Simulation summary

Task: estimate the hybrid DFT (HSE06) result for a hafnium–zirconium defect pair (Hf_Al–Zr_Al) in wurtzite aluminum nitride (space group P63mc) (lowest-energy configuration for each charge state) (remark: not checked against measurements).
Answer: minimum principal component of the elastic dipole tensor for q = 0 (positive = expansive) 11.9 eV, middle principal value of the elastic dipole tensor Pij at q = 0 (positive = expands the crystal) 29.6 eV and elastic dipole tensor, max. principal value (q = 0, > 0 for expansion) 30.4 eV

Task: estimate the DD-r2SCAN result for a gallium–tantalum defect pair (Ga_Hf–Ta_Hf) in HZO (space group Pc) (ordered alloy, lowest-energy configuration for each charge state) (remark: the supercell may bias an open shell's anisotropy; not checked against measurements).
Answer: P_min (q = -1, EF at VBM), lowest principal value of the elastic dipole tensor Pij (P > 0 for expansion) -5.4 eV, median eigenvalue of Pij for q = -1 and EF = Ev (positive = lattice expansion) -4.3 eV and P_max(q = -1, EF = E_VBM), largest eigenvalue of the elastic dipole tensor (positive = expansion) 3.0 eV

Q: What does hybrid DFT (HSE06) give for a lithium–manganese defect pair (Li_Ga–Mn_Ga) in wurtzite gallium(III) nitride (lowest-energy configuration for each charge state) (remark: not checked against measurements)?
A: The minimum principal component of the elastic dipole tensor for q = 0 (positive = expansive) is -2.9 eV, the middle principal value of the elastic dipole tensor Pij at q = 0 (positive = expands the crystal) is -1.2 eV and the elastic dipole tensor, max. principal value (q = 0, > 0 for expansion) is 0.2 eV.

Q: What does DFT (r2SCAN) give for a hafnium–magnesium defect pair (Hf_Al–Mg_Al) in theta-aluminum oxide (space group C2/m) (lowest-energy configuration for each charge state) (remark: not checked against measurements)?
A: The minimum principal component of the elastic dipole tensor for q = 0 (positive = expansive) is 17.4 eV, the middle principal value of the elastic dipole tensor Pij at q = 0 (positive = expands the crystal) is 20.6 eV and the elastic dipole tensor, max. principal value (q = 0, > 0 for expansion) is 21.7 eV.